Calculated properties

## Ba5AuAg4 (space group P4/mmm), (110) surface, 11.3 Å film
r2SCAN+rVV10 results
density of electronic states g(E) within roughly 0.2 eV on either side of the Fermi level: 0.992 states/eV per atom

## Ca2Rh (space group I4/mcm, tetragonal)
PBEsol results
density of electronic states g(E) within roughly 0.2 eV on either side of the Fermi level: 0.577 states/eV per atom
G_VRH: 22.54 GPa
VRH Young's modulus: 58.53 GPa
C11: 83.03 GPa
C12: 39.62 GPa
C13: 26.06 GPa

## MnMoP2 (space group P63/mmc, hexagonal)
HSE12 results
density of electronic states g(E) within roughly 0.2 eV on either side of the Fermi level: 0.258 states/eV per atom
spin polarization near the Fermi level: -50.91 %
maximum site-projected spin moment: 2.991 μ_B

## YHfP2 (space group R-3m)
HSE06 results
density of electronic states g(E) within roughly 0.2 eV on either side of the Fermi level: 0.297 states/eV per atom
avg. Fermi velocity vF: 8.032 10⁵ m/s

## Ta2CN (space group P-6m2, hexagonal), (11-20) slab, 8.9 Å thick film
r2SCAN results
density of electronic states g(E) within roughly 0.2 eV on either side of the Fermi level: 0.456 states/eV per atom

## Ta4GaGeC2 (space group P-6m2, hexagonal)
r2SCAN+SOC results
density of electronic states g(E) within roughly 0.2 eV on either side of the Fermi level: 0.354 states/eV per atom

## Zr8CN2 (space group C2/m, monoclinic), (001) slab, 9.7 Å thick film
PBEsol results
density of electronic states g(E) within roughly 0.2 eV on either side of the Fermi level: 1.125 states/eV per atom

## BaGa2Ge2 (space group Cmcm, orthorhombic), (110) slab, 12.2 Å thick film
HSEsol results
density of electronic states g(E) within roughly 0.2 eV on either side of the Fermi level: 0.192 states/eV per atom